DFT (r2SCAN) predicts that monoclinic rhodium diarsenide [P21/c] (evaluated at temperature T = 600 K) has a lattice thermal conductivity κL in the a direction of 13 W/m·K, a b-direction phonon thermal conductivity kph of 14 W/m·K and a κ_lat (c axis) of 14 W/m·K.
DFT (r2SCAN) gives tetragonal beryllium selenide [P42/mnm] (evaluated at temperature T = 600 K) a lattice thermal conductivity of 18 W/m·K, an isotopically pure κph of 20 W/m·K, a lattice thermal conductivity κL for 100 nm grains of 11 W/m·K, a lattice thermal diffusivity αL of 8.3 mm²/s, a constant-volume heat capacity of 2.17 MJ/(m³ K) and a heat-capacity-weighted mean anharmonic linewidth relative to frequency (%) of 1.3.
r²SCAN+rVV10 predicts that rhombohedral Rb4La3YS8 [R-3m] (evaluated at temperature T = 300 K) has a lattice thermal conductivity κL in the a direction of 3.0 W/m·K, a b-direction phonon thermal conductivity kph of 3.0 W/m·K and a κ_lat (c axis) of 2.3 W/m·K.
DFT (r2SCAN) gives trigonal HfAl4C4 [P-3m1] (evaluated at temperature T = 600 K) (remark: metallic, and in good metals electrons carry most of the heat; by r2SCAN, their part is 6.7 W/(m K) at 300 K; the lattice part leaves out scattering by electrons, so may be too high) a lattice thermal conductivity of 7.7 W/m·K, an isotopically pure κph of 7.8 W/m·K, a lattice thermal conductivity κL for 100 nm grains of 6.5 W/m·K, a lattice thermal diffusivity αL of 2.4 mm²/s, a constant-volume heat capacity of 3.17 MJ/(m³ K) and a heat-capacity-weighted mean anharmonic linewidth relative to frequency (%) of 2.2.